Calculated properties

SevenNet-0 (machine-learned potential) gives rhombohedral LaCuO$_3$ a formation energy from the elements of -2.04 eV per atom.

SCAN+rVV10 predicts that NiAu2CuSn2 (Immm) (remark: doubtful: it includes the strain energy of another functional's geometry) has a formation energy from the elements of -0.13 eV per atom.

r²SCAN+D3(BJ) gives a sheet of LiC12 (P6/mmm) (1 layer) a formation energy from the elements of -0.07 eV per atom.

HSE predicts that Rb2In2Se3S (Pm) has a formation energy from the elements of -0.94 eV per atom.

r²SCAN gives Ba$_4$Zn$_2$PNAs$_2$ (Pm) a formation energy from the elements of -1.00 eV per atom.

r²SCAN gives MgTiN$_2$ (Pnma) a formation energy from the elements of -1.58 eV per atom.

DFT-LDA predicts that CsNa$_2$H$_3$ (Immm) (remark: doubtful: it includes the strain energy of another functional's geometry) has a formation energy from the elements of -0.14 eV per atom.

rMS-RPBEl predicts that SrCuInSe$_3$ (P2$_1$/m) (remark: doubtful: it includes the strain energy of another functional's geometry) has a formation energy from the elements of -0.87 eV per atom.